Computed values

Task: estimate the GGA-PBEsol result for Cr at the Mn position (Cr_Mn) in Fe3MnN4 (I-42m, #121) (1 in 4).
Answer: average DOS within approximately ±0.4 eV of the Fermi level 0.794 states/eV per atom, near-EF spin polarization -0.37 %, total spin moment per cell 1.254 Bohr magnetons and maximum local spin moment 0.842 Bohr magnetons

Task: estimate the PET-OMat-S (machine-learned potential) result for Co at the Ni position (Co_Ni) in Nb3NiSe6 (P6322, #182) (1 in 4) (remark: not the ground state).
Answer: substitution energy 0.01 eV

Task: estimate the EV93 result for wurtzite zinc selenide (P63mc, #186).
Answer: theoretical widest DOS gap near the Fermi level EF 1.938 eV and theoretical energy of the lowest unoccupied state relative to the highest occupied state 1.938 eV
Measurements on it find a band gap of 2.83 eV (wurtzite, 300 K, direct).

Q: What does HSE give for Mn at the Cu position (Mn_Cu) (site 2 of 2) in Cu2TeY2 (P-6m2, #187) (25% Mn) (remark: doubtful)?
A: The total spin moment per cell is 3.656 Bohr magnetons.